Simulation summary

Calculations on Ca4ZnO5 in I4 with vdW-DF3-opt1 yield a mean electron effective mass of 0.41 m_e.

Calculations on BaTiP2S8 in P-3, trigonal with MGGAC yield a mean electron effective mass of 2.17 m_e.

With LDA, we obtain for BaSiTe3 in C2/m, monoclinic (remark: doubtful) a mean electron effective mass of 0.74 m_e.

With vdW-DF3-opt2, we obtain for KAlS2 in C2, monoclinic a mean electron effective mass of 0.36 m_e.

Calculations on Mg2GeO4 in I-42d with AM05 yield a mean electron effective mass of 0.36 m_e.

With r²SCAN, we obtain for ordered Cd0.5Zn0.5S0.25Te0.75 in Amm2, orthorhombic a mean electron effective mass of 0.12 m_e.

With GGA-PBEsol, we obtain for Ba5Bi2OTe in P4/mmm a mean electron effective mass of 0.16 m_e.

Calculations on Ga4TeS3H4 in P1, triclinic with rMS-RPBEl yield a mean electron effective mass of 0.35 m_e.

With TASK, we obtain for Cs2MoOCl5 in I4mm (remark: doubtful) a mean electron effective mass of 3.37 m_e.

With mTASK, we obtain for Mg2CdTe2Se in Cmc2_1, orthorhombic a mean electron effective mass of 0.32 m_e.

With vdW-DF3-opt2, we obtain for SrMgO2 in P4/nmm, tetragonal a mean electron effective mass of 0.56 m_e.

With GGA-PBEsol, we obtain for Sc4In3N7 in R3m a mean electron effective mass of 0.50 m_e.

Calculations on SnPb4S2Se3 in Imm2, orthorhombic with HSE (remark: doubtful) yield a mean electron effective mass of 0.14 m_e.

Calculations on ordered ScCuSTe0.5Se0.5 in Cm, monoclinic with N12 (remark: doubtful: the gap is so narrow that the bands may be inverted) yield a mean electron effective mass of 1.28 m_e.

With r²SCAN, we obtain for La2CuPS5 in Ima2, orthorhombic (remark: doubtful) a mean electron effective mass of 0.70 m_e.

Calculations on CaMg2WO6 in R3, rhombohedral with vdW-DF2 (remark: doubtful) yield a mean electron effective mass of 3.25 m_e.

With GGA-PBEsol, we obtain for ordered KMgAs0.5P0.5 in P2_1/m, monoclinic ((2,2) superlattice) a mean electron effective mass of 0.17 m_e.

Calculations on Ag2CaSnCl6 in R3 with GGA-PBEsol yield a mean electron effective mass of 1.71 m_e.

With HSE, we obtain for SrMg5P4 in P-3m1, trigonal a mean electron effective mass of 0.48 m_e.

With r²SCAN, we obtain for ScBiOS2 in Ima2, orthorhombic (remark: doubtful) a mean electron effective mass of 0.35 m_e.

Calculations on Cs2MgI4 in I4/mmm, tetragonal with TASK yield a mean electron effective mass of 0.57 m_e.

Calculations on Sc2O2IBr in C2/m with r²SCAN+D3(BJ)-ATM yield a mean electron effective mass of 2.14 m_e.

Calculations on BaMgAsBr in P4/nmm, tetragonal with r²SCAN yield a mean electron effective mass of 0.34 m_e.

Calculations on KLi5F6 in C2/m, monoclinic with r²SCAN yield a mean electron effective mass of 0.75 m_e.

With r²SCAN, we obtain for Cs2SrMnBr6 in Fm-3m, cubic (remark: doubtful) a mean electron effective mass of 1.77 m_e.

Calculations on NH4At in Imm2, orthorhombic with r²SCAN+D3(BJ) yield a mean electron effective mass of 0.28 m_e.

With r²SCAN+SOC, we obtain for InPS2Se2 in P1 a mean electron effective mass of 1.04 m_e.

Calculations on HfTi2SiC4 in P3m1, trigonal with r²SCAN yield a mean electron effective mass of 0.67 m_e.

With r²SCAN+D3(BJ)-ATM, we obtain for Bi3SbSe2Te4 in R3m, rhombohedral a mean electron effective mass of 0.17 m_e.

Calculations on Li2AuInCl6 in R3, rhombohedral with r²SCAN yield a mean electron effective mass of 0.50 m_e.

Calculations on ordered In0.25Al0.75As0.25Sb0.75 in Amm2, orthorhombic with GGA-PBEsol yield a mean electron effective mass of 0.06 m_e.

With GGA-PBEsol, we obtain for Li3HF2 in C2/c, monoclinic (remark: doubtful) a mean electron effective mass of 1.02 m_e.